Simulation summary

Compound & Space group & Theory & Heat of formation [eV/atom] \\
\hline
AlSnF5 & C2/m & r2SCAN meta-GGA & -3.2 \\
Sr3SnTe4 & Pm-3m & r2SCAN+rVV10 & -1.6 \\